orthorhombic LiFe2ZnAs2 in Pmma, #51 | PET-OMAD-S (machine-learned potential) | atomic volume 13.8 A^3/atom
rhombohedral ordered Hg0.2Zn0.8S in R3m, #160 | DFT-PBEsol | average electron effective mass 0.14 m_e
rhombohedral ordered Mg0.5Zn0.5O in R-3m, #166, -1.5% biaxial strain in the (0001) plane | PET-OMat-S (machine-learned potential) | atomic volume 9.7 A^3/atom
orthorhombic Sr2SnTiO6 in Pmm2, #25 | mBJ (remark: doubtful) | average electron effective mass 1.50 m_e
hexagonal W3Co3Ge2Si in P-6, #174 | MACE-MPA-0 (machine-learned potential) (remark: without LO-TO splitting) | ω_max(Γ) 396 cm^-1
AgCuSn in I4mm, at 16 GPa | LAK | electronic density of states near the Fermi level (within about 0.2 eV) 0.238 states/eV per atom | average Fermi velocity 11.28 10⁵ m/s
orthorhombic CsNC in Amm2, #38 | MACE-MPA-0 (machine-learned potential) | lowest optical phonon frequency at Γ (imaginary shown as negative) 76.22 cm^-1
InCu3O2 in R-3m, -0.8% biaxial strain in the (0001) plane | DFT-PBEsol | a-axis lattice constant 5.695 Å | unit-cell edge length c 9.821 Å | volumetric mass density 6.095 g/cm3 | average nearest-neighbor distance ⟨d_NN⟩ 1.941 Å | shortest In–neighbor distance in the first coordination shell 2.449 Å | maximum first-shell bond length around indium 2.449 Å
cubic NiCu2 in Fm-3m, #225 | DFT-r2SCAN | formation energy from the elements 0.48 eV/atom
orthorhombic RhIrO4 in Cmmm, #65 | DFT-PBEsol | formation energy from the elements -0.91 eV/atom
orthorhombic Ni3Ag3Sn2 in Amm2, #38, -3% biaxial strain in the (001) plane, other dimensions held | DFT-PBEsol | electronic density of states near the Fermi level (within about 0.2 eV) 0.534 states/eV per atom | strain energy 28.84 meV per atom | average in-plane normal stress (+ tensile, − compressive) -10.88 GPa
antifluorite Na2Se in Fm-3m, #225 | MS2 | calculated energy gap 2.67 eV